First-principles data

Formula & System & Functional & Lowest zone-center optical phonon frequency (negative if imaginary) [cm^-1] \\
\hline
molybdenum disulfide (MoS2) & sheet, -2% uniaxial strain along the shortest lattice vector & PBE & 276.6 \\